Calculated properties

Within GGA-PBEsol, the (110) surface of V2MnFe (P4/mmm) (4.0 Å film) is found to have a near-Fermi-level density of states (DOS, window half-width ≈ 0.2 eV) of 1.036 states/eV per atom, a spin polarization P close to the Fermi level of -6.05 % and a largest atomic spin magnetic moment of 0.806 Bohr magnetons.
The (010) surface of M'-LuTaO4 (P2/c) (10.8 Å film) was studied in MACE-MPA-0 (machine-learned potential), where its surface formation energy equals 0.77 J/m².
Within r²SCAN, the neutral Al vacancy (V_Al) in alpha-LiAlO2 (64-atom cell, μ_i = μ_i(pure element)) is found to have an E_f of 12.66 eV.
Neutral H at an interstitial site (H_i) in θ-Al2Cu (I4/mcm) (in the aluminum-rich limit, using a cell of 24 atoms) was studied in GGA-PBE, where its E_f equals 0.37 eV.